First-principles data

Crystal; System; Method; Largest spin moment on one atom [μB]
rock-salt radium oxide; Cs-on-Ra substitution, 1 in 16; DFT (r2SCAN); 0.107